DFT results

compound	space group	functional	remark	formation energy referenced to the F-43m phases of AlP and AlAs [meV per atom]
Al3As2P	Cc	optB88-vdW	doubtful: it includes the strain energy of another functional's geometry	2.952
ordered AlAs0.5P0.5	P-4m2	HSE	doubtful: it includes the strain energy of another functional's geometry	7.362
ordered AlAs0.75P0.25	P-43m	HSE	doubtful: it includes the strain energy of another functional's geometry	5.388